Calculated properties

## Ca₃SrSe₄ (Pm3̄m)
DFT (PBEsol) results
mass per unit volume: 4.106 g cm⁻³
average distance from each atom to its closest neighbor: 2.980 angstrom
a: 5.961 angstrom
average nearest-neighbor distance around Sr (CN = 6): 2.980 angstrom
average nearest-neighbor distance around Ca (CN = 6): 2.980 angstrom